Simulation summary

With DFT-PBEsol, we obtain for In7P2AsSb4 in R3m a formation energy from the elements of -0.1 eV atom⁻¹.
Calculations on C₂₄H₁₂F₆ in P1̄ with SevenNet-l3i5 (machine-learned potential) (remark: doubtful: it includes the strain energy of another functional's geometry) yield a formation energy from the elements of -0.3 eV atom⁻¹.
Calculations on In₄AlP₃As₂ in I4̄m2 with AM05 yield a formation energy from the elements of -0.3 eV atom⁻¹.
Calculations on CsCoS₂ in R3m with DFT-PBEsol yield a formation energy from the elements of -0.7 eV atom⁻¹.
Calculations on V₅Mn₄Cu in P4/mmm with MACE-MPA-0 (machine-learned potential) yield a formation energy from the elements of -0.2 eV atom⁻¹.
Calculations on Ag₂Se₃ in Immm with DFT-HSE06 (remark: doubtful: it includes the strain energy of another functional's geometry) yield a formation energy from the elements of 0.1 eV atom⁻¹.
With DFT-PBEsol, we obtain for RbAsF₄ in C2 a formation energy from the elements of -2.4 eV atom⁻¹.
With optB88-vdW, we obtain for SnClI in Pnma a formation energy from the elements of -1.3 eV atom⁻¹.
With DFT-PBEsol, we obtain for W₂Ru₇Co in P3m1 a formation energy from the elements of 0.1 eV atom⁻¹.
With DFT-r2SCAN, we obtain for NiAu₆In₂ in C2/m a formation energy from the elements of -0.1 eV atom⁻¹.
With DFT-PBEsol, we obtain for Lu2TeS in R3m a formation energy from the elements of -1.6 eV atom⁻¹.
With PET-OMat-S (machine-learned potential), we obtain for CrFe5Tl2 in I4/mmm a formation energy from the elements of 0.4 eV atom⁻¹.
Calculations on Ag₃Sb₂ in Ibam with DFT-HSE06 yield a formation energy from the elements of 0.1 eV atom⁻¹.
Calculations on GaAl₂S₃ in C2/m with DFT (LDA) (remark: doubtful: it includes the strain energy of another functional's geometry) yield a formation energy from the elements of -0.9 eV atom⁻¹.
With SOGGA, we obtain for MnFe₂MgN in P4/mmm a formation energy from the elements of -0.2 eV atom⁻¹.
With SCAN+rVV10, we obtain for PtCu2Al in P4/mmm a formation energy from the elements of -0.6 eV atom⁻¹.